Crystal & Space group & Theory & Result \\
\hline
orthorhombic Ra$_2$ThS$_4$ & Pbam, #55 & r²SCAN+rVV10 & nearest neighbours (Th–S) 2.73 Å; nearest neighbours (Ra–S) 3.19 Å \\
rhombohedral LiZr$_2$(AsO$_4$)$_3$ & R$\bar{3}$c, #167 & r²SCAN & nearest neighbours (As–O) 1.68 Å; nearest neighbours (Zr–O) 2.04 Å; nearest neighbours (Li–O) 2.33 Å \\
half-Heusler ThPtSn & - & r²SCAN & nearest neighbours (Pt–Sn) 2.94 Å; nearest neighbours (Th–Pt) 2.94 Å \\
Ni2IrSi & P4/mmm & r²SCAN & nearest neighbours (Ir–Si) 2.50 Å; nearest neighbours (Ni–Ni) 2.50 Å \\
monoclinic Rb$_3$PuBr$_6$ & P2$_1$/c, #14 & r²SCAN+rVV10 & nearest neighbours (Pu–Br) 2.86 Å; nearest neighbours (Rb–Br) 3.31 Å \\
CsLiTiF6 & Pbcn & r²SCAN & nearest neighbours (Ti–F) 1.84 Å; nearest neighbours (Li–F) 1.88 Å; nearest neighbours (Cs–F) 2.97 Å \\
KNa2CrBr6 & R3 & r²SCAN+U+rVV10 & nearest neighbours (Cr–Br) 2.53 Å; nearest neighbours (Na–Br) 2.85 Å; nearest neighbours (K–Br) 3.11 Å \\
cubic Hf$_2$Ru$_6$C & Fm$\bar{3}$m, #225 & r²SCAN & nearest neighbours (Ru–C) 2.05 Å; nearest neighbours (Hf–Ru) 2.82 Å \\
Cr5Mn & C2/m & r²SCAN & nearest neighbours (Cr–Cr) 2.57 Å; nearest neighbours (Cr–Mn) 2.59 Å \\
tetragonal Cu$_5$Au$_2$Si & I4/mmm, #139 & r²SCAN & nearest neighbours (Cu–Cu) 2.46 Å; nearest neighbours (Cu–Si) 2.46 Å; nearest neighbours (Cu–Au) 2.69 Å \\
MnPtSnO6 & P42nm & r²SCAN+U & nearest neighbours (Mn–O) 1.90 Å; nearest neighbours (Pt–O) 1.99 Å; nearest neighbours (Sn–O) 2.03 Å \\
monoclinic Zr$_2$Cr$_4$Zn$_3$C$_3$ & C2/c, #15 & r²SCAN & nearest neighbours (Cr–C) 1.97 Å; nearest neighbours (Zr–C) 2.28 Å; nearest neighbours (Zn–Zn) 2.60 Å \\
monoclinic LiAu$_2$F$_8$ & C2/m, #12 & r²SCAN+rVV10 & nearest neighbours (Au–F) 1.90 Å; nearest neighbours (Li–F) 1.90 Å \\
Li3CuU2S6 & P-1 & r²SCAN & nearest neighbours (Cu–S) 2.26 Å; nearest neighbours (Li–S) 2.57 Å; nearest neighbours (U–S) 2.65 Å \\
tetragonal Ag$_9$Au$_2$Sn & P4/mmm, #123 & r²SCAN & nearest neighbours (Ag–Ag) 2.89 Å; nearest neighbours (Ag–Au) 2.89 Å; nearest neighbours (Ag–Sn) 2.95 Å \\
triclinic MgAl$_2$(AsO$_4$)$_2$(OH)$_2$·8H$_2$O & P$\bar{1}$, #2 & r²SCAN & nearest neighbours (H–O) 0.97 Å; nearest neighbours (As–O) 1.68 Å; nearest neighbours (Al–O) 1.85 Å; nearest neighbours (Mg–O) 2.06 Å \\
orthorhombic RbYbGaTe$_3$ & Cmcm, #63 & r²SCAN+rVV10 & nearest neighbours (Ga–Te) 2.62 Å; nearest neighbours (Yb–Te) 3.10 Å; nearest neighbours (Rb–Te) 3.69 Å \\
Ga4Sn & I4/mmm & r²SCAN & nearest neighbours (Ga–Ga) 2.45 Å; nearest neighbours (Ga–Sn) 3.27 Å \\
orthorhombic La$_3$AuO & Cmcm, #63 & r²SCAN+rVV10 & nearest neighbours (La–O) 2.60 Å; nearest neighbours (La–Au) 3.13 Å \\
monoclinic KAg$_2$PSeS$_3$ & Cm, #8 & r²SCAN & nearest neighbours (P–S) 2.05 Å; nearest neighbours (P–Se) 2.23 Å; nearest neighbours (Ag–S) 2.57 Å; nearest neighbours (K–S) 3.20 Å \\
hexagonal V$_3$AsSe$_3$ & P6$_3$/m, #176 & r²SCAN & nearest neighbours (V–Se) 2.50 Å; nearest neighbours (V–As) 2.54 Å \\
Rb3Sm3US8 & R-3m & r²SCAN+rVV10 & nearest neighbours (U–S) 2.73 Å; nearest neighbours (Sm–S) 2.81 Å; nearest neighbours (Rb–S) 3.33 Å \\
monoclinic C$_4$H$_{10}$N$_{12}$O$_8$ & C2/c, #15 & r²SCAN+rVV10 & nearest neighbours (H–O) 0.98 Å; nearest neighbours (H–N) 1.05 Å; nearest neighbours (C–H) 1.09 Å; nearest neighbours (O–N) 1.23 Å; nearest neighbours (N–N) 1.27 Å; nearest neighbours (C–N) 1.33 Å \\
hexagonal Ta$_3$B$_2$S & P6$_3$/mmc, #194 & r²SCAN & nearest neighbours (Ta–B) 2.22 Å; nearest neighbours (Ta–S) 2.61 Å \\